First-principles data

With r2SCAN meta-GGA, we obtain for Pd<sub>3</sub>Pt<sub>4</sub>Ge in I4/mmm a density of states at the Fermi level with spin-orbit coupling of 0.98 per eV per atom.